First-principles data

Experimentally, Cs2O2 (Immm) has a formation enthalpy of -497.87 kJ/mol (298.15 K).
Task: estimate the LDA result for CsO (Cmce) (remark: doubtful: it includes the strain energy of another functional's geometry).
Answer: formation energy from the elements -1.35 eV atom⁻¹